Computed values

## Cs3C8 [R-3m]
r2SCAN+rVV10 results
E_form: -0.05 eV/atom